Simulation summary

* LiTiO2 (I41/amd): r2SCAN minimum principal-axis plasma energy ħω_p,min 1.75 eV, α_sol (flat surface) 44 %, light transmittance τ_v of a layer of thickness 200 nm under daylight illumination 1 %
* NaTe (P6₃/mmc, hexagonal): r2SCAN+rVV10 minimum principal-axis plasma energy ħω_p,min 1.28 eV, α_sol (flat surface) 58 %, plasmonic quality factor −ε_1/ε_2 at 633 nm 9.09, optical reflectance for 633 nm light 39 %, light transmittance τ_v of a layer of thickness 10 nm under daylight illumination 95 %, polarization-dependent reflectance difference (633 nm) 87 points
* Br₂F₂Ir (Cmmm, orthorhombic): r2SCAN minimum principal-axis plasma energy ħω_p,min 2.01 eV, α_sol (flat surface) 74 %, plasmonic quality factor −ε_1/ε_2 at 1550 nm 0.52, optical reflectance for 1550 nm light 64 %, polarization-dependent reflectance difference (1550 nm) 44 points
* BaDyS₂ (Fd3̄m, cubic), wavelength: 555, thickness: 200: PBEsol minimum principal-axis plasma energy ħω_p,min 4.27 eV, plasma frequency anisotropy ω_p,mid/ω_p,max along the principal axes 1, transparency bandwidth above the lowest plasmon energy 1.18 eV, optical reflectance for 555 nm light 3 %, plasmonic quality factor −ε_1/ε_2 at 555 nm 0.00, L* 28
* AuCsRb (Pnma, orthorhombic): r2SCAN minimum principal-axis plasma energy ħω_p,min 1.64 eV, α_sol (flat surface) 61 %, plasmonic quality factor −ε_1/ε_2 at 633 nm 1.65, optical reflectance for 633 nm light 60 %, light transmittance τ_v of a layer of thickness 10 nm under daylight illumination 85 %
* Al₂Mg₂Sr (I4/mmm, tetragonal), wavelength: 300, thickness: 10: PBEsol minimum principal-axis plasma energy ħω_p,min 4.97 eV, optical reflectance for 300 nm light 75 %, plasmonic quality factor −ε_1/ε_2 at 300 nm 1.91, L* 85, a* value -2, b* (yellowness/blueness) -3
* NaCl-type SbSn: r2SCAN minimum principal-axis plasma energy ħω_p,min 8.68 eV, α_sol (flat surface) 16 %, plasmonic quality factor −ε_1/ε_2 at 633 nm 1.35, optical reflectance for 633 nm light 83 %, light transmittance τ_v of a layer of thickness 10 nm under daylight illumination 14 %
* GaMgZn (P6₃mc, hexagonal), wavelength: 300, thickness: 10: PBEsol minimum principal-axis plasma energy ħω_p,min 6.99 eV, plasma frequency anisotropy ω_p,mid/ω_p,max along the principal axes 0.71, optical reflectance for 300 nm light 82 %, plasmonic quality factor −ε_1/ε_2 at 300 nm 2.64, L* 90, a* value 1
* Mg₂S₅Zr₂ (P3̄m1, trigonal), wavelength: 633, thickness: 10: PBE minimum principal-axis plasma energy ħω_p,min 0.78 eV, optical reflectance for 633 nm light 19 %, plasmonic quality factor −ε_1/ε_2 at 633 nm 0.00, L* 56, a* value 0.00, b* (yellowness/blueness) -17
* Au₄SrZn (Cmmm, orthorhombic), wavelength: 827, thickness: 10: r2SCAN+rVV10 minimum principal-axis plasma energy ħω_p,min 5.06 eV, optical reflectance for 827 nm light 82 %, plasmonic quality factor −ε_1/ε_2 at 827 nm 1.85, L* 88, a* value -1, b* (yellowness/blueness) 15
* Au₂Ga₃Li₃ (P4̄m2, tetragonal), wavelength: 633, thickness: 10: PBEsol minimum principal-axis plasma energy ħω_p,min 5.89 eV, plasma frequency anisotropy ω_p,mid/ω_p,max along the principal axes 1, optical reflectance for 633 nm light 67 %, plasmonic quality factor −ε_1/ε_2 at 633 nm 0.59, L* 86, a* value -2
* B₄HfTa (Immm, orthorhombic), wavelength: 633, thickness: 10: PBEsol minimum principal-axis plasma energy ħω_p,min 6.75 eV, plasma frequency anisotropy ω_p,mid/ω_p,max along the principal axes 0.96, optical reflectance for 633 nm light 60 %, plasmonic quality factor −ε_1/ε_2 at 633 nm 0.44, L* 79, a* value 1
* beta-brass (CuZn) (Pm3̄m, cubic): r2SCAN+rVV10 minimum principal-axis plasma energy ħω_p,min 9.91 eV, α_sol (flat surface) 15 %, plasmonic quality factor −ε_1/ε_2 at 532 nm 7.52, optical reflectance for 532 nm light 91 %, light transmittance τ_v of a layer of thickness 10 nm under daylight illumination 70 %, polarization-dependent reflectance difference (532 nm) 0 points
* Lu3Mg3RhPd2 (P-62m), wavelength: 633, thickness: 10: PBE minimum principal-axis plasma energy ħω_p,min 3.01 eV
* CaPdSb (Pnma), wavelength: 633, thickness: 10: PBE minimum principal-axis plasma energy ħω_p,min 2.99 eV, optical reflectance for 633 nm light 36 %, plasmonic quality factor −ε_1/ε_2 at 633 nm 0.00, L* 70, a* value -3, b* (yellowness/blueness) -3
* As₃Ba₂Li₃Na (P6̄2m, hexagonal): r2SCAN+rVV10 minimum principal-axis plasma energy ħω_p,min 0.62 eV, α_sol (flat surface) 71 %, plasmonic quality factor −ε_1/ε_2 at 1550 nm 0.00, optical reflectance for 1550 nm light 32 %, polarization-dependent reflectance difference (1550 nm) 49 points